First-principles data

bare GaAs(110) surface, C atom (bonded to 3 F and C; C-F 1.34 to 1.35 Å, C-C 1.53 Å) of intact adsorbed hexafluoroacetylacetone (enol), areal coverage of 0.74 per square nanometer
functional: HSE06 ΔSCF on r²SCAN+rVV10 geometries
remark: its lab check passed, but had no case like this
binding energy E_b of the carbon 1s level with respect to the vacuum level of the surface without adsorbates (calibrated to one measured line): 296.81 eV

bare Mo(110) surface, C atom (bonded to H and 2 C, and to 2 Mo of the surface; C-C 1.52 Å, C-surface Mo 2.36 to 2.41 Å) of intact adsorbed CoCp2, areal coverage of 0.89 per square nanometer
functional: RPBE ΔSCF on r²SCAN+rVV10 geometries
remark: its lab check passed, but had no case like this; partly dissociated, with a bond stretched by over 18%
C 1s core-level binding energy relative to E_F (calibrated against one experimental peak): 284.46 eV

hydroxyl-terminated monoclinic HfO2 (-111) (terminal OH: 2.3 nm⁻², bridging OH: 2.3 nm⁻², H2O: 2.3 nm⁻²), C atom (bonded to 3 H and C) of intact adsorbed EtSH, areal coverage of 0.76 per square nanometer
functional: r²SCAN ΔSCF on r²SCAN+rVV10 geometries
remark: its lab check passed, but had no case like this
binding energy E_b of the carbon 1s level with respect to the vacuum level of the surface without adsorbates (calibrated to one measured line): 290.12 eV

hydroxylated (1-102) surface of α-Al2O3 with OH coverages of 4.1 nm⁻² (terminal) and 4.1 nm⁻² (bridging), C atom (bonded to 2 O and C, and to O of the surface) of intact adsorbed acetic acid, areal coverage of 0.82 per square nanometer
functional: HSE06 ΔSCF on r²SCAN+rVV10 geometries
remark: a bond of the surface opens
binding energy E_b of the carbon 1s level with respect to the vacuum level of the surface without adsorbates (calibrated to one measured line): 294.78 eV

(2×2)-O/Ru(0001) (0.25 ML, hcp hollow), C atom (in CH3O; bonded to 3 H and O) of the adsorbed product of the step MeOH → OMe* + H* (MeOH dissociates at a bond to H), areal coverage of 0.99 per square nanometer
functional: r²SCAN ΔSCF on r²SCAN+rVV10 geometries
remark: the product may have lower forms
C 1s core-level binding energy relative to E_F (calibrated against one experimental peak): 285.80 eV

hydroxylated α-cristobalite SiO2(101) (single silanols, 4.9 OH/nm²), C atom (in C4H9O2Sb; bonded to 2 H, O and C) of the adsorbed product of the step O-Sb(OEt)2* + H → O-Sb(OEt)(OCHMe)* + H2 (earlier: Sb(OEt)3 binds at O-H and loses OEt as EtOH), areal coverage of 0.61 per square nanometer
functional: r²SCAN ΔSCF on r²SCAN+rVV10 geometries
remark: its lab check passed, but had no case like this; the product may have lower forms; less sure, as electrons probably drifted into a level that the hole pulls down
binding energy E_b of the carbon 1s level with respect to the vacuum level of the surface without adsorbates (calibrated to one measured line): 291.98 eV

bare Ta(110), C atom (in C4F2; bonded to F and C, and to 3 Ta of the surface) of reacted hexafluorobutadiene (split into 4 × F (on Ta) and C4F2 (on Ta)), coverage 0.81 per nm²
functional: RPBE ΔSCF on r²SCAN+rVV10 geometries
remark: its lab check passed, but had no case like this; other products may be lower
C 1s core-level binding energy relative to E_F (calibrated against one experimental peak): 285.17 eV

hydroxylated bixbyite Y2O3(111) surface with 3.1 bridging OH groups per nm², C atom (in C2H5O; bonded to 2 H, O and C) of reacted EtOH (split into C2H5O (on Y) and H (on O)), areal coverage of 0.52 per square nanometer
functional: HSE06 ΔSCF on r²SCAN+rVV10 geometries
remark: its lab check passed, but had no case like this; other products may be lower
binding energy E_b of the carbon 1s level with respect to the vacuum level of the surface without adsorbates (calibrated to one measured line): 290.22 eV

Si3N4 (amorphous, 4.3 NH2 + 4.3 NH per nm²), C atom (in a molecule with no bond to the surface; bonded to 3 H and O) of intact adsorbed MeOH, areal coverage of 0.86 per square nanometer
functional: HSE06 ΔSCF on r²SCAN+rVV10 geometries
remark: its lab check passed, but had no case like this; one small patch, and a learned potential made the glass; the surface is metastable, as it has a lower form
binding energy E_b of the carbon 1s level with respect to the vacuum level of the surface without adsorbates (calibrated to one measured line): 290.64 eV

bare W(110), C atom (bonded to H and 2 C, and to 2 W of the surface; one of 3 alike) of intact adsorbed (benzene)(1,3-cyclohexadiene)ruthenium, coverage 0.88 per nm²
functional: RPBE ΔSCF on r²SCAN+rVV10 geometries
remark: its lab check passed, but had no case like this; partly dissociated, with a bond stretched by over 18%
C 1s core-level binding energy relative to E_F (calibrated against one experimental peak): 284.34 eV

bare Ge(100), with buckled dimers (p(2×2)), C atom (bonded to H, 2 C and Ru; one of 9 alike) of intact adsorbed RuCp2, coverage 0.78 per nm²
functional: PBEsol ΔSCF on r²SCAN+rVV10 geometries
remark: its lab check passed, but had no case like this; partly dissociated, with a bond stretched by over 18%
binding energy E_b of the carbon 1s level with respect to the vacuum level of the surface without adsorbates (calibrated to one measured line): 289.73 eV

hydroxylated m-ZrO2(-111) at a bridging OH coverage of 4.5 nm⁻², C atom (bonded to 2 H, C and Ga; C-C 1.52 Å, C-Ga 2.03 Å) of intact adsorbed GaEt3, areal coverage of 0.75 per square nanometer
functional: r²SCAN ΔSCF on r²SCAN+rVV10 geometries
remark: its lab check passed, but had no case like this; a bond of the surface opens
binding energy E_b of the carbon 1s level with respect to the vacuum level of the surface without adsorbates (calibrated to one measured line): 288.34 eV

Si(100)-(2×1), with one H on each dimer atom, C atom (in C5H7CuO2; bonded to 3 H and C; one of 2 alike) of the adsorbed product of the step Si-H* + Cu(acac)2 → Si-Cu(acac)* + Hacac, coverage 0.85 per nm²
functional: HSE06 ΔSCF on r²SCAN+rVV10 geometries
remark: its lab check passed, but had no case like this; the product may have lower forms
binding energy E_b of the carbon 1s level with respect to the vacuum level of the surface without adsorbates (calibrated to one measured line): 289.66 eV

bare Cu(111) surface, C atom (in C4H10AlO; bonded to H, O and 2 C) of the adsorbed product of the step AlMe2(OiPr) → AlMe(OiPr)* + Me*, areal coverage of 1.14 per square nanometer
functional: RPBE ΔSCF on r²SCAN+rVV10 geometries
remark: its lab check passed, but had no case like this; the product may have lower forms
C 1s core-level binding energy relative to E_F (calibrated against one experimental peak): 286.35 eV

bare h-La2O3(0001), C atom (bonded to 3 H and O) of intact adsorbed MeOH, areal coverage of 0.83 per square nanometer
functional: r²SCAN ΔSCF on r²SCAN+rVV10 geometries
remark: its lab check passed, but had no case like this; at best metastable, as a reacted form is lower; a little less sure, as it converged slowly
binding energy E_b of the carbon 1s level with respect to the vacuum level of the surface without adsorbates (calibrated to one measured line): 291.14 eV

bare Pt(111) surface, C atom (bonded to H and 2 C, and to Pt of the surface; one of 5 alike) of intact adsorbed aniline, areal coverage of 0.94 per square nanometer
functional: PBEsol ΔSCF on r²SCAN+rVV10 geometries
remark: its lab check passed, but had no case like this
C 1s core-level binding energy relative to E_F (calibrated against one experimental peak): 284.54 eV

clean NiSi(010) surface (indexed in Pnma with b as the shortest axis), C atom (bonded to 3 H and C; one of 2 alike) of intact adsorbed SiH3(NEt2), areal coverage of 0.89 per square nanometer
functional: PBEsol ΔSCF on r²SCAN+rVV10 geometries
remark: its lab check passed, but had no case like this; the thin slab distorts; the surface is metastable, as it has a lower form
C 1s core-level binding energy relative to E_F (calibrated against one experimental peak): 285.07 eV

clean c-TaN(100) with a distorted structure, C atom (bonded to 3 H and C; one of 2 alike) of intact adsorbed acetone, areal coverage of 0.65 per square nanometer
functional: RPBE ΔSCF on r²SCAN+rVV10 geometries
remark: its lab check passed, but had no case like this; the thin slab distorts; the surface is metastable, as it has a lower form; the slab is probably too thin, so it may be 0.4 eV off
C 1s core-level binding energy relative to E_F (calibrated against one experimental peak): 284.75 eV

clean β-Ga2O3(010) slab, C atom (bonded to H and 2 C; one of 5 alike) of intact adsorbed aniline, areal coverage of 0.73 per square nanometer
functional: PBEsol ΔSCF on r²SCAN+rVV10 geometries
remark: its lab check passed, but had no case like this; the surface is metastable, as it has a lower form
binding energy E_b of the carbon 1s level with respect to the vacuum level of the surface without adsorbates (calibrated to one measured line): 291.02 eV

bare GaN(10-10) surface, C atom (in C2H6N; bonded to 3 H and N; one of 2 alike) of reacted SiH(NMe2)3 (split into C4H13N2Si (on Ga and N) and C2H6N (on Ga)), areal coverage of 1.01 per square nanometer
functional: PBEsol ΔSCF on r²SCAN+rVV10 geometries
remark: its lab check passed, but had no case like this; other products may be lower
binding energy E_b of the carbon 1s level with respect to the vacuum level of the surface without adsorbates (calibrated to one measured line): 290.11 eV

bare Pd(111) surface, C atom (bonded to H, 2 C and Ru; C-C 1.44 to 1.48 Å, C-Ru 2.14 Å; one of 2 alike) of intact adsorbed Ru(EtCp)2, areal coverage of 0.95 per square nanometer
functional: PBEsol ΔSCF on r²SCAN+rVV10 geometries
remark: its lab check passed, but had no case like this; partly dissociated, with a bond stretched by over 18%
C 1s core-level binding energy relative to E_F (calibrated against one experimental peak): 284.03 eV